Simulation summary

With HSE06, we obtain for ordered Mg₀.₅Zn₀.₅S (010) (No. 26) (t_film = 13.5 Å) an E_surf of 0.6 J/m2.
With PBEsol, we obtain for Al₂VO₅ (010) (No. 63) (t_film = 9.3 Å) an E_surf of 1.1 J/m2.
With HSEsol, we obtain for Sc₂Ag₂SnS₆ (010) (No. 12) (t_film = 16.7 Å) (remark: doubtful: it includes the strain energy of another functional's geometry) an E_surf of 0.9 J/m2.
Calculations on the (110) surface of LaYRuCu (F-43m) (4.9 Å film) with r²SCAN+SOC (remark: doubtful: it includes the strain energy of another functional's geometry) yield an E_surf of 0.8 J/m2.
With r2SCAN, we obtain for EuTiO₃Cl (110) (No. 12) (t_film = 10.7 Å) an E_surf of 0.8 J/m2.
With r²SCAN+SOC, we obtain for the (110) surface of zinc-blende InP (F-43m) (14.5 Å film) (remark: doubtful: it includes the strain energy of another functional's geometry) an E_surf of 0.7 J/m2. Measurements on the (110) surface of InP (F-43m) find a surface energy of 0.86 J/m² (single crystal, (110) face, indentation bend fracture).
With r²SCAN+SOC, we obtain for BaLaAu₄ (11-20) (No. 191) (t_film = 9.5 Å) (remark: doubtful: it includes the strain energy of another functional's geometry) an E_surf of 0.9 J/m2.
Calculations on ZrRhAs (110) (No. 216) (t_film = 8.5 Å) with WC (remark: doubtful: it includes the strain energy of another functional's geometry) yield an E_surf of 1.9 J/m2.
Calculations on the (001) surface of Ti5O2 (C2/c) (13.4 Å film) with r²SCAN+rVV10 (remark: doubtful: it includes the strain energy of another functional's geometry) yield an E_surf of 2.5 J/m2.
Calculations on YbPb (110) (No. 123) (t_film = 7.5 Å) with HSE06 (remark: doubtful: it includes the strain energy of another functional's geometry) yield an E_surf of 0.6 J/m2.
With MACE-MPA-0 (machine-learned potential), we obtain for the (100) surface of Ru2CuAl6 (C2/m) (12.5 Å film) an E_surf of 1.4 J/m2.
Calculations on Au₄Ag₅In (100) (No. 12) (t_film = 21.7 Å) with SG4 (remark: doubtful: it includes the strain energy of another functional's geometry) yield an E_surf of 1.2 J/m2.
With r2SCAN, we obtain for SrMgAg₅ (100) (No. 119) (t_film = 3.6 Å) an E_surf of 0.9 J/m2.
With r2SCAN, we obtain for GaSiO₃ (10-10) (No. 162) (t_film = 8.1 Å) an E_surf of 1.4 J/m2.
Calculations on the (100) surface of YGe (Pnma) (3.9 Å film) with r2SCAN yield an E_surf of 1.7 J/m2.
Calculations on the (110) surface of Hf3TaMn4 (P4/mmm) (8.7 Å film) with PBEsol yield an E_surf of 2.5 J/m2.